First-principles data

r²SCAN+rVV10 gives the etch step (*N)3Si(NH2) + H2O(g) → (*N)2Si(NH2)(OH) + *NH (H2O breaking the Si-N back bond) on amorphous Si₃N₄ surface terminated with 4.3 NH₂ and 4.3 NH per nm² (initial coordination shell of the reacting Si: 4 N at 1.73, 1.73, 1.79 and 1.79 Å, scissile bond 1.79 Å, supercell area 1.16 nm²) (remark: this method missed its lab check on barriers; its edge-sharing tetrahedra may be unusually reactive; one patch of a glass that a learned potential made; one site of one small amorphous model; the surface is metastable, as it has a lower form) an activation barrier (from the adsorbed state) of 0.91 eV, a transition-state energy (relative to the separated reactants) of 0.17 eV and a reverse barrier of 1.72 eV.
ωB97M-V/SMD//B3LYP-D4 with no outer waters predicts that [TiOCl(H₂O)₄]+ (solvent: water) (distorted octahedral coordination, spin singlet) has a HOMO energy of -10.607 eV, a LUMO energy (may be a diffuse state) of -0.027 eV, a continuum solvation energy of -418.5 kJ/mol and a dipole moment (about the center of mass) of 16.85 D.
HSE predicts that V_N defect in the interface region of Al₂O₃ on Al₀.₂₅Ga₀.₇₅N(0001) (6.1 Å into the Al₀.₂₅Ga₀.₇₅N from interface 2 (N-face (0001̄) Al₀.₂₅Ga₀.₇₅N against Al₂O₃), site bonded to 1 Al + 3 Ga) (remark: one site in one model; this method missed its lab check) has a transition level above valence band of amorphous Al2O3 (+1/0) of 4.37 eV, a transition level below conduction band of amorphous Al2O3 (+1/0) of 1.06 eV, a transition level above valence band of Al0.25Ga0.75N (0/-1) of 3.53 eV, a transition level below conduction band of Al0.25Ga0.75N (0/-1) of 0.18 eV, a transition level above valence band of amorphous Al2O3 (0/-1) of 4.58 eV and a transition level below conduction band of amorphous Al2O3 (0/-1) of 0.85 eV.
ωB97M-V/SMD//B3LYP-D4 with no outer waters gives the aqueous [TiO(C₂H₄O₂)(H₂O)₄]²⁺ ion (distorted octahedral, singlet, ligand bound by 1 carboxyl O, protonated at carboxyl O; ligand, in any protonation state: acetate) a HOMO energy of -11.518 eV, a LUMO energy (may be a diffuse state) of -0.198 eV, a continuum solvation energy of -889.6 kJ/mol and a dipole moment (about the center of mass) of 8.17 D.
RPBE on rescaled rev-vdW-DF2 geometries predicts that H_Ir in IrAl(110) (Al/Ir-terminated, site depth 0.3 Å) (H sits at the side of the vacancy, whose formation is included) (remark: the same calculation in rev-vdW-DF2 missed its lab check on pure metals) has a substitution energy (H taken from gaseous ½ H2, Ir returned to solid Ir) of 0.96 eV and a segregation energy (from the like site 4.4 Å deep, negative if this site is favored) of -0.98 eV.
HSE06 ΔSCF on r²SCAN+rVV10 geometries gives a surface Al atom (bonded to 3 O, and to O of the adsorbate; 0.3 Å above the adsorbate-free surface's top heavy atom; one of 3 alike) beside intact adsorbed Ti(OiPr)4 on clean (0001) face of Al₂O₃ in the alpha phase (adsorption density 0.73 nm⁻²) (remark: its lab check passed, but had no case like this) a core-level Al 2p3/2 binding-energy shift (relative to the substrate's own line) of -0.21 eV.
RPBE gives MeSH adsorbed on bare Ru(0001) (molecularly adsorbed at 0.99 per nm²) (remark: at best metastable, as a reacted form is lower in r2SCAN+rVV10) a shortest bond from adsorbate S to surface Ru of 2.35 Å.
r²SCAN+rVV10 gives O/Cu(100) with 23.7 O atoms nm⁻² adsorbed on the originally clean surface (lateral cell area of 1.01 nm²) (remark: a rebuilt layer, which a real surface needn't reach; from a provisional projection; its electronic state is in doubt; r2SCAN+rVV10's magnetism here may be an artefact) a mean ICOHP of the intact back bonds to Cu before the modification (lifted surface Cu bonded to 2 O of the added atoms) of -0.94 eV and a mean ICOHP of the intact back bonds to Cu after the modification (lifted surface Cu bonded to 2 O of the added atoms) of -0.52 eV.
r²SCAN-D4//ωB97X-D3(BJ) predicts that the gas-phase reaction Al(CH3CH(CH3)O)(CH3)2 + SiH3OH → Al(CH3CH(CH3)O)(OSiH3)(CH3) + CH4 (second reactant: a molecular model of a lone silanol, in its smallest model; surface modeled: silica) (remark: not checked against measurements) has a reaction enthalpy at 298 K of -170.6 kJ/mol.
transition-state theory on HSE06-D3(BJ)//r²SCAN+rVV10 predicts that tetrakis(dimethylamido)titanium adsorbed on a full inhibitor layer of bis(dimethylamino)dimethylsilane (bound by SiMe2(NMe2)2 + H* → SiC4H12N* + C2H7N; 2.0 per nm²), less one molecule per cell, on amorphous TiO₂ surface with an OH density of 4.1 nm⁻² (lateral cell area: 1.46 nm²) (remark: not checked against measurements; one patch of a glass that a learned potential made; with estimated vibrations) has a Arrhenius activation energy of molecular desorption (250 °C) of 1.43 eV, a log10 of the rate constant of molecular desorption in s⁻¹ (150 °C) of 7.3, a log10 of the rate constant of molecular desorption in s⁻¹ (250 °C) of 10.6 and a log10 of the rate constant of molecular desorption in s⁻¹ (350 °C) of 12.8.
r²SCAN+rVV10 predicts that the reaction Si-N + H2O → Si-OH + H-N of one molecule with one Si-N bond in hydrogenated silicon nitride glass (SiN:H, H atomic fraction 20%) represented by Si₄₄N₆₂H₂₆ (site: one bond selected for low TS energy, length: 1.74 Å, attacked Si neighbours: 4 N, leaving N neighbours: 1 H + 2 Si, angles to the bond at N: 115°, 124°) (remark: the glass is a bond-switching model; the attacked bond doesn't fully break) has a zero-point correction to the transition-state energy (relative to the free gas and the empty glass) of 0.02 eV and a zero-point correction to the reaction energy (from the free gas and the empty glass) of 0.16 eV.
r²SCAN predicts that an Ag interstitial defect (Agᵢ) in ZnInGaO₄ in R3m has a Bader charge of the Ag atom (defect charge +3) of 0.97 e, a Bader charge of the Ag atom (defect charge +2) of 0.80 e and a Bader charge of the Ag atom (defect charge +1) of 0.53 e.